the gas-phase reaction [V(NH2)4]2 → 2 V(NH2)4 was studied in a collision-limit estimate on r2SCAN-D4//PBE0-D3(BJ) (remark: not checked against measurements; a ground state's spin is unsure; at the collision or kT/h limit), where its log10 of an upper bound on the high-pressure rate constant in s⁻¹ (300 °C) equals 13.1 and its log10 of an upper bound on the high-pressure rate constant in s⁻¹ (400 °C) equals 13.1.